When a P self-interstitial in zinc-blende gallium phosphide (charge 0, spin 1/2, about Cs symmetry, nucleus: P with 1 P at 2.10 Å and 3 Ga at 2.31 to 2.41 Å, 2.1 Å from the atom with the most spin) is calculated with DD-PBE0 on HSE06 geometries (remark: the isotropic part lacks core polarization), the isotropic component of the phosphorus-31 hyperfine tensor is 2.33 MHz and the ³¹P dipolar HFC A_dip (A∥ = A_iso + 2A_dip) is 52.2 MHz.
We ran DFT-PBEsol on W migration by the vacancy mechanism in Au [Fm-3m] (path: the lowest for long-range travel, on Au's site, paired with a vacancy of Au) (remark: this method missed its lab check) and found that its activation energy for migration under hydrostatic strain, volume change -1.5% is 1.957 eV, its activation energy for migration under hydrostatic strain, volume change +1.5% is 1.829 eV, its activation energy for migration in the most favorable orientation, (111) biaxial strain of -2% is 1.960 eV, its activation energy for migration in the most favorable orientation, (111) biaxial strain of +2% is 1.878 eV, its migration energy at -1% strain under uniaxial stress along [100], most favorable orientation is 1.867 eV and its migration energy at +1% strain under uniaxial stress along [100], most favorable orientation is 1.823 eV.
We ran one-shot HSE06 on r2SCAN+rVV10 orbitals and geometries on a free-standing α-Al2O3(01-12) slab (corundum, R-3c) with 8 cation layers (indices based on a 4.8 × 4.8 × 13.0 Å unit cell, +2% in-plane biaxial strain, no adsorbates) (remark: this method missed its lab check; the k-mesh can miss a band edge) and found that its ionization energy from the bulk VBM averaged over both surfaces is 8.03 eV.
When an O atom (neighbours Zn at 1.97 Å (which has 4 O), In at 2.05 Å (5 O), In at 2.11 Å (6 O); 2.39 Å from the defect) at interstitial H (charge 0; as H on metal; nearest metals Zn at 1.8 Å, Zn at 1.8 Å, In at 2.9 Å, In at 3.0 Å and Zn at 3.2 Å) in a-InZnO (In:Zn = 1:1) is calculated with LAK on r2SCAN geometries (remark: a learned potential made the glass; the structure isn't a minimum in HSE06; this form is never the stable one in HSE06), the ¹⁷O a_iso is -33.9 MHz, the smallest-magnitude principal value of the ¹⁷O hyperfine tensor is -10.9 MHz, the ¹⁷O hyperfine tensor eigenvalue of second-largest magnitude is -11.5 MHz and the largest-magnitude principal value of the ¹⁷O hyperfine tensor is -79.5 MHz.
We ran optB86b-vdW on a bilayer of GaSe-type In2SSe (S-In-In-Se from the bottom) on InSe in AbbA AbbA stacking (stacking listed bottom to top, anions in uppercase, layers strained to a common in-plane lattice constant) (remark: not checked against measurements) and found that its potential step ΔV (upper minus lower vacuum) is 240.7 mV.
We ran transition-state theory on ωB97M(2)//PBE0-D3(BJ) on the gas-phase reaction GeH3(SiH3) → GeH2 + SiH4 (remark: not checked against measurements; the saddle lies below the separated products) and found that its log10(k∞/s⁻¹) at 200 °C is -4.0, its log10(k∞/s⁻¹) at 300 °C is -0.9 and its log10(k∞/s⁻¹) at 400 °C is 1.3.
We ran HSE06 on r2SCAN geometries on an O atom (bonded to 1 In and 2 Ga; 1.71 Å from the defect) at interstitial H (charge -1; as a hydroxyl; nearest metals Zn at 2.5 Å, Ga at 2.6 Å, Ga at 2.6 Å, Zn at 2.7 Å and In at 3.0 Å) in amorphous InGaZnO4 (remark: such values missed their lab check; a learned potential made the glass; it may ionize in a larger cell; metals trap two of the electrons, and in HSE06 such forms are almost never as stable as charge +1; includes a lasting rearrangement of the glass) and found that its ¹⁷O NMR quadrupolar coupling parameter C_Q is -5.01 MHz.
When a Zn atom (bonded to 5 O; 3.81 Å from the defect) at an O vacancy (charge +2; the missing O was bonded to 4 In; nearest metals In at 1.7 Å, In at 2.1 Å, In at 2.3 Å, In at 2.5 Å and Zn at 3.2 Å) in amorphous In-Ga-Zn oxide (In:Ga:Zn = 5:1:6) is calculated with LAK on r2SCAN geometries (remark: such values missed their lab check; a learned potential made the glass; includes a lasting rearrangement of the glass), the ⁶⁷Zn NMR quadrupolar coupling parameter C_Q is -11.8 MHz.
We ran ωB97M(2)//PBE0-D3(BJ) on the gas-phase reaction Be(NMe2)2 → Be(NMe2) + NMe2 (remark: not checked against measurements) and found that its bond dissociation enthalpy at 298 K is 423.4 kJ/mol.
When an O atom (bonded to 1 In and 3 Ga; 3.75 Å from the defect) at an O vacancy (charge +2; the missing O was bonded to 1 In and 2 Ga; nearest metals Ga at 2.1 Å, In at 2.1 Å, Ga at 2.2 Å, Ga at 2.6 Å and Ga at 3.4 Å) in a-InGaO (In:Ga = 1:2) is calculated with DFT-r2SCAN (remark: such values missed their lab check; a learned potential made the glass; includes a lasting rearrangement of the glass), the ¹⁷O NMR quadrupolar coupling parameter C_Q is -2.36 MHz and the electric field gradient asymmetry parameter is 0.74.
We ran r2SCAN-D4 on a saddle from the learned potential OrbMol-v2 on the gas-phase silylation reaction MoCl5 + Si2H6 → Mo(SiH3)Cl4 + SiH3Cl (remark: not checked against measurements; DFT didn't confirm this saddle) and found that its doublet transition-state energy without ZPE, relative to the free reactants is 50.6 kJ/mol.
We ran rev-vdW-DF2//r2SCAN+rVV10 on the etch step (*Si)2(*SiCl)SiCl + Br2(g) → (*Si)2SiBrCl + *SiBrCl (Br2 breaking the Si-Si dimer bond) on (2×1) Si(100) with one chlorine atom chemisorbed on each atom of the surface dimers (1.18 nm² supercell) (remark: not checked against measurements; a ligand bridges two atoms, which the equation doesn't show) and found that its energy of reaction (infinitely separated reactants to product) is -0.62 eV.
When a Si₂Ge≡Si• centre near the HfO2/SiO2/Si0.75Ge0.25(001) interface, Si0.75Ge0.25 pseudomorphically strained to Si (0.4 Å into the Si0.75Ge0.25 from interface 1, the upper (001) face of Si0.75Ge0.25 against SiO2, total charge 0, reaction: Si• + H2O → Si-OH + H) is calculated with LC-ωPBE + transition-state theory with a kT/h prefactor (remark: one path at one site in one model; the released atom ends up bonded, not free; the start differs between HSE06 and r2SCAN; not checked against measurements), the log10 of the ZPE-corrected forward rate constant in s⁻¹ at 125 °C is 1.5 and the log10 of the ZPE-corrected forward rate constant in s⁻¹ at 400 °C is 6.4.
We ran DFT-PBEsol on wurtzite GaN with Y on 16.7% of the cation sites (stress-free, one quasi-random Ga40Y8N48 cell) (remark: the same calculation in r2SCAN+rVV10 missed its lab check) and found that its high-frequency relative permittivity ε∞ perpendicular to c is 6.27 and its electronic dielectric constant along [0001] is 6.40.
We ran DFT-HSE06 on rock-salt HfN [Fm-3m] (r2SCAN structure) and found that its Sharvin conductance per unit area through the (001) plane is 1.07 ×10¹⁵ S/m², its Sharvin conductance per unit area through the (110) plane is 1.15 ×10¹⁵ S/m² and its Sharvin conductance per unit area through the (111) plane is 1.18 ×10¹⁵ S/m².
When CaTiO3 crystallized in a perovskite lattice (pseudomorphic (001) layer on LaNiO3, P21/m symmetry) is calculated with r2SCAN+rVV10 (remark: not checked against measurements), the average bond length at the Ca sites is 2.462 angstrom, the shortest Ca bond length is 2.329 angstrom, the effective coordination number of Ca is 7.7, the maximum Ca displacement from the ideal position is 0.23 angstrom, the average bond length at the Ti sites is 1.953 angstrom and the shortest Ti bond length is 1.950 angstrom.